Computed values

cubic AlOs [Pm-3m, No. 221], gallium substituting for aluminum (Ga_Al), element-rich limits at μi = μi(pure element) or where a vacancy formation energy reaches zero, other compounds neglected by r²SCAN (remark: not checked against measurements) -> solution energy (Os-rich, Ga from bulk Ga) 0.10 eV, solution energy (Al-rich, Ga from bulk Ga) 0.99 eV